According to LDA, Zn2Mg2Br3Cl5 in P1 (remark: doubtful) has a directionally averaged hole effective mass (harmonic mean) of 1.323 m0.
According to r²SCAN, PbCsIBr2 in P4/mmm has a directionally averaged hole effective mass (harmonic mean) of 0.170 m0.
At the PBE+D3(BJ) level, a two-dimensional (2D) nanosheet of BiSb5Te9 in Cm (2 layers) shows a directionally averaged hole effective mass (harmonic mean) of 0.267 m0.
According to PBEsol, MgCdZnS3 in C2221 has a directionally averaged hole effective mass (harmonic mean) of 0.458 m0, an isotropic shear modulus μ (Hill approximation) of 21.50 GPa, a VRH Young's modulus of 58.12 GPa, a highest Γ-point phonon frequency of the simulation cell of 373.4 cm⁻¹, a mixing enthalpy with respect to I-4m2 Cd2ZnS3 and I-4m2 Mg2ZnS3 of -1.230 meV/atom and a Poisson's ratio (Hill) of 0.352.